r2SCAN+rVV10 gives the reaction C6H6N* + H2O → aniline + OH* at a full inhibitor layer of aniline (bound by aniline → C6H6N* + ½ H2; 1.9 per nm²) on bare Ru(0001) slab (1.57 nm² of surface per supercell) a dTS(H–N) of the bond formed in the reaction of 1.23 Å, an O–H separation at the saddle point for the bond that breaks of 1.26 Å, a N–Ru separation at the saddle point for the bond that breaks of 2.19 Å, a smallest of the 7 scissile carbon–ruthenium bond distances at the transition state of 2.15 Å, a longest carbon–ruthenium distance in the transition state among the 7 such bonds broken in the reaction of 2.62 Å and a lower limit on the imaginary-mode wavenumber at the TS of 899 cm⁻¹.